DFT results

NbN in P-6m2, Cu migration by the interstitial mechanism by HSE06 on r2SCAN geometries (remark: not checked against measurements; a hybrid on so coarse a k-mesh is unreliable in a metal) -> in-plane migration barrier, (001) plane 4.38 eV